Simulation summary

Cs2RbKCl3F in Pm | PBEsol+D3(BJ) (remark: doubtful) | reciprocal of the direction-averaged inverse hole effective mass: 3.402 m0
Al3PAs2 in I-4m2, no. 119 | PBEsol+D3(BJ) (remark: without LO-TO splitting) | highest-frequency Γ mode without LO–TO splitting: 435 cm⁻¹
Ti2PtPd in P4/mmm, no. 123 | MACE-MPA-0 (machine-learned potential) (remark: without LO-TO splitting) | highest-frequency Γ mode without LO–TO splitting: 243 cm⁻¹
CoMo3 in Immm, no. 71, +0.5% uniaxial deformation along [001] | EAM (force field) | lowest zone-center optical phonon frequency (negative if imaginary): 134.9 cm⁻¹
TiZnNi6 in Cmmm, no. 65, in the unit cell of ZrTiNi6 | PBEsol | lowest zone-center optical phonon frequency (negative if imaginary): 98.41 cm⁻¹
Sc4AgAl3 in I4/mmm | PBEsol | average volume per atom: 19.1 Å³ per atom
Ag2Si in R-3m, no. 166 | PBEsol (remark: without LO-TO splitting) | highest-frequency Γ mode without LO–TO splitting: 340 cm⁻¹
Be2Hg2Zn3Te7 in R3m | PBEsol | CBM effective mass: 0.07 m0